Computed values

In5AlAs6 (P3m1), neutral In vacancy (site 5 of 5), 36-atom cell, from the pure elements by MACE-MPA-0 (machine-learned potential) -> formation energy 2.27 eV
β-Ge3N4, neutral N self-interstitial, supercell size: 28 atoms, chemical potential limit: N-rich by PBE (remark: doubtful: it includes the strain energy of another functional's geometry) -> formation energy 3.87 eV
rhombohedral GeSe, neutral missing Se atom, supercell size: 32 atoms, chemical potential limit: Ge-rich by rev-vdW-DF2 -> formation energy 1.60 eV
Si2GeO6 (C2), neutral Si interstitial, 36-atom cell, from the pure elements by PBE (remark: doubtful: it includes the strain energy of another functional's geometry) -> formation energy 2.27 eV
2H-WS2 (P63/mmc), neutral S-on-W antisite, 24-atom cell, W-rich by MACE-MPA-0 (machine-learned potential) (remark: doubtful: it includes the strain energy of another functional's geometry) -> formation energy 6.53 eV
GdRuPdSi2 (I-4m2), neutral antisite Pd on the Si sublattice, 25-atom supercell, referenced to the pure elements by PET-OMat-S (machine-learned potential) -> formation energy 1.19 eV
Ir3SnO8 (P2/m), neutral H interstitial, 24-atom cell, from the pure elements by PBE (remark: doubtful: it includes the strain energy of another functional's geometry) -> formation energy 0.17 eV
ScLiSn (F-43m), neutral missing Sn atom, 24-atom supercell, referenced to the pure elements by PET-OMat-S (machine-learned potential) -> formation energy 3.28 eV
TaS2, neutral missing S atom in a sheet, +4% in-plane biaxial strain, 36-atom supercell, S-rich conditions by PET-OMat-S (machine-learned potential) -> formation energy 2.00 eV
ordered AlSb0.75P0.25 (P-42m), neutral missing Al atom, biaxially strained by -1% in the (001) plane, supercell of 32 atoms, pure-element chemical potentials by PBEsol -> formation energy 2.50 eV
ordered Ge0.375Si0.625 (Cm), neutral missing Si atom (site 5 of 5), supercell size: 32 atoms, chemical potential limit: Ge-rich by MACE-MPA-0 (machine-learned potential) -> formation energy 2.41 eV
C54-TiSi2, neutral missing Si atom, supercell size: 36 atoms, chemical potential limit: Si-rich by PBEsol -> formation energy 2.86 eV
VSi3C4 (P3m1), neutral missing C atom (site 2 of 4), 32-atom supercell, referenced to the pure elements by MACE-MPA-0 (machine-learned potential) -> formation energy 1.76 eV
MgCu2-type ZrW2, neutral missing W atom, supercell size: 24 atoms, chemical potential limit: W-rich by MACE-MPA-0 (machine-learned potential) -> formation energy 3.34 eV
SiO2 (C2), neutral Si self-interstitial, supercell size: 24 atoms, chemical potential limit: O-rich by PBE (remark: doubtful: it includes the strain energy of another functional's geometry) -> formation energy 11.10 eV
PbTi4P6O24 (R-3), neutral O vacancy (site 2 of 4), 35-atom cell, from the pure elements by PBEsol -> formation energy 4.36 eV
InGaNAs (R3m), neutral missing N atom, 28-atom supercell, referenced to the pure elements by RPBE (remark: doubtful: it includes the strain energy of another functional's geometry) -> formation energy 0.94 eV
B2 RuAl (Pm-3m), neutral Ru-on-Al antisite, 32-atom cell, Al-rich by PBEsol -> formation energy 3.63 eV
ordered CdS0.5Se0.5 (R-3m), neutral H interstitial, 28-atom supercell, referenced to the pure elements by r²SCAN -> formation energy 0.87 eV
Fe3CoB4 (Amm2), neutral missing Fe atom (site 1 of 2), 24-atom supercell, referenced to the pure elements by PET-OMat-S (machine-learned potential) -> formation energy 1.76 eV
ordered Hg0.5Cd0.5S (Cm), neutral missing Hg atom (site 2 of 3), 36-atom supercell, referenced to the pure elements by PBE -> formation energy 2.64 eV
In2GaSb3 (P3m1), neutral antisite Ga on the In sublattice (site 2 of 2), +2% equibiaxial strain in (0001) ∥ cubic {111}, supercell size: 24 atoms, pure elemental reservoirs by PET-OMAD-S (machine-learned potential) -> formation energy 0.01 eV
ordered ZrAs1.5P0.5 (Pm), neutral missing P atom (7-fold site), 24-atom supercell, referenced to the pure elements by PET-OMat-S (machine-learned potential) -> formation energy 2.27 eV
ordered Cd0.5Zn0.5Sn0.5Ge0.5O3 (R3), neutral Sn self-interstitial, 40-atom supercell, referenced to the pure elements by PET-OMat-S (machine-learned potential) -> formation energy 2.82 eV